Calculated properties

HSE06 gives Hf$_4$TeS in Pmma (remark: doubtful: it includes the strain energy of another functional's geometry) an energy relative to the P-6m2 ordering with 0% unlike pairs of 49.91 meV/atom. MS1 predicts that Cs2AgAuS2 in P-6m2 (P-6m2 order with 50% unlike pairs) (remark: doubtful: it includes the strain energy of another functional's geometry) has an energy relative to the P-6m2 ordering with 0% unlike pairs of 4.086 meV/atom.